First-principles data

NNbO₃Ti [C2/m, No. 12] by r²SCAN+U → net magnetic moment 0.00 μB per atom
AgAs₂AuTe₂ [Cc, No. 9] by r²SCAN+rVV10 → shear modulus 20 GPa, Young's modulus 49 GPa